In2ScLiBr6 (Fm-3m)
functional: hybrid DFT (HSE06)
calculated electronic band gap: 3.96 eV

Sr2AsBr (R-3m)
functional: DFT (r2SCAN)
r2SCAN-calculated ε_inf: 5.07

ScRu3C (Pm-3m), temperature: 1600
functional: PET-MAD
average linear CTE (300–1600 K, MD with a universal MLIP): 8.9 10⁻⁶/K
largest minus smallest linear CTE along the crystallographic axes (300 to 1600 K, molecular dynamics with a foundation potential): 0.0 10⁻⁶/K

InAg6Li (Fm-3m)
functional: phonons alone in PBEsol, at 300 K
electron mean free path at 300 K: 24.4 nm

AlH3 (aluminium hydride) (P6_3/mmc)
functional: the Bethe-Salpeter equation (on r2SCAN's bands)
Eb^BSE (lowest singlet exciton): 0.999 eV
energy of the first bright exciton relative to the lowest singlet exciton: 568 meV
total oscillator strength density of the lowest-lying bright exciton: 2.68 per nm³
oscillator strength f of the lowest-energy bright exciton, maximized over light polarization: 4.0 per nm³
exciton singlet–triplet splitting: 212.2 meV

ScTe (scandium monotelluride) (P6_3/mmc)
functional: phonons alone in PBEsol, at 300 K
electron mean free path at 300 K: 5.5 nm

Al2TaO8P (I-4)
functional: r2SCAN+rVV10
total magnetic moment per atom: 0.00 μB/atom

PdFeH (R3m)
functional: DFT (r2SCAN)
total magnetic moment per atom: 1.07 μB/atom